Na₂GeMoN₄ (space group I-4, #82) (+1.6% uniaxial strain along [001]) was studied in DFT (PBEsol), where its strain energy per atom equals 0.607 meV atom⁻¹ and its uniaxial tensile stress (negative in compression) equals 0.872 GPa. AgInGeSe₄ (space group I-4, #82) (+0.5% uniaxial strain along [001]) was studied in MACE-MPA-0 (machine-learned potential), where its strain energy per atom equals 0.059 meV atom⁻¹ and its uniaxial tensile stress (negative in compression) equals 0.143 GPa. 2H-SiC (space group P63mc) (-1.2% uniaxial strain along [1-100]) was studied in rSCAN, where its strain energy per atom equals 2.453 meV atom⁻¹ and its uniaxial tensile stress (negative in compression) equals -6.275 GPa. InCrO₂ (space group R-3m, #166) (+0.5% biaxial strain in the (11-20) plane) was studied in MACE-MPA-0 (machine-learned potential), where its strain energy per atom equals 0.653 meV atom⁻¹ and its average in-plane stress (tensile positive) equals 1.531 GPa. hexagonal ZrO (space group P-62m, #189) (+3.6% shear strain between [0001] and [1-100]) was studied in PET-OMat-S (machine-learned potential), where its strain energy per atom equals 7.809 meV atom⁻¹ and its tangential stress equals 5.222 GPa. Within DFT (PBEsol), MgSe (space group R3m, #160) (-0.8% uniaxial strain along [1-100]) is found to have a strain energy per atom of 0.224 meV atom⁻¹ and a uniaxial tensile stress (negative in compression) of -0.329 GPa. scheelite-type CaWO₄ (+1.5% uniaxial strain along [001]) was studied in DFT (PBEsol), where its strain energy per atom equals 0.939 meV atom⁻¹ and its uniaxial tensile stress (negative in compression) equals 1.558 GPa. Li₂SnGeSe₃S (space group Cm, #8) (-0.8% biaxial strain in the (100) plane) was studied in DFT (r2SCAN), where its strain energy per atom equals 0.697 meV atom⁻¹ and its average in-plane stress (tensile positive) equals -0.570 GPa. PtNi (space group R-3m) (+1% biaxial strain in the (11-20) plane, other dimensions held) was studied in SevenNet-l3i5 (machine-learned potential), where its strain energy per atom equals 4.407 meV atom⁻¹ and its average in-plane stress (tensile positive) equals 5.038 GPa. Within SCAN, GaAlN₂ (space group R3m, #160) (+2% biaxial strain in the (0001) plane) is found to have a strain energy per atom of 12.82 meV atom⁻¹ and an average in-plane stress (tensile positive) of 9.100 GPa. Within r2SCAN+SOC, delafossite YCuO₂ (space group R-3m, #166) (+2% biaxial strain in the (11-20) plane) is found to have a strain energy per atom of 9.899 meV atom⁻¹ and an average in-plane stress (tensile positive) of 5.096 GPa. CrGe (space group P2₁3, #198) (+0.5% biaxial strain in the (001) plane) was studied in MACE-MPA-0 (machine-learned potential), where its strain energy per atom equals 0.575 meV atom⁻¹ and its average in-plane stress (tensile positive) equals 1.361 GPa.